substitutional indium defect (In_Al) near the interface of bixbyite In$_{2}$O$_{3}$(001) capped with amorphous Al$_{2}$O$_{3}$, 1.4 Å into the amorphous Al2O3 from interface 1, at a site bonded to 4 O, Fermi level at the VBM of bixbyite In2O3, against tetragonal In and fcc Al by r²SCAN (remark: one site in one model; not converged with the cell's size; not checked against measurements) => formation energy (charge 0) 3.89 eV